Mn2Co3Ga (Cmmm), (100) surface by DFT (r2SCAN) -> surface energy γ 2.14 J m⁻²
HfHO (P-4m2), (106) facet by r2SCAN+rVV10 -> surface energy γ 1.44 J m⁻²
CuAg3TeS (P21), (101) facet by r2SCAN+rVV10 -> surface energy γ 0.44 J m⁻²
LuNi4Sn2 (I4/mcm), (100) surface, no spin by DFT (r2SCAN) -> surface energy γ 1.36 J m⁻²
PtFr2Sb2 (Cmcm), (110) facet by DFT (r2SCAN) -> surface energy γ 0.16 J m⁻²
BiIn2BaSb (P-3m1), (01-13) facet by r2SCAN+rVV10 -> surface energy γ 0.59 J m⁻²
Zr2GaMn2YN6 (Cm), (010) facet by DFT (r2SCAN) -> surface energy γ 1.78 J m⁻²
Ni2SbTe (P-6m2), (10-11) facet, without spin polarization by DFT (r2SCAN) -> surface energy γ 0.66 J m⁻²
ReBaO3 (C2/m), (201) facet by DFT (r2SCAN) -> surface energy γ 0.58 J m⁻²
BaSm2MnHPO2F2 (R3m), (01-15) surface by DFT (r2SCAN) (remark: may be polar) -> surface energy γ 0.74 J m⁻²
Mn6VNb2 (P1), (110) facet by DFT (r2SCAN) -> surface energy γ 2.13 J m⁻²
Cs2C2 (P-62m), (10-11) facet by DFT (r2SCAN) -> surface energy γ 0.21 J m⁻²
BeCo2Fe3 (P4/mmm), (001) facet by DFT (r2SCAN) -> surface energy γ 2.27 J m⁻²
LuScVFe3 (P63mc), (0001) surface by DFT (r2SCAN) -> surface energy γ 2.04 J m⁻²
AlPO4 (P-43m), (210) surface by DFT (r2SCAN) -> surface energy γ 0.75 J m⁻²
TeS (P3121), (10-10) facet by r2SCAN+D4 -> surface energy γ 0.16 J m⁻²